Formula & Symmetry & Case & Functional & γ$_{surf}$ [J m⁻²] \\
\hline
Sr3Pd4Sb4 & Immm & (107) surface & r²SCAN & 0.7 \\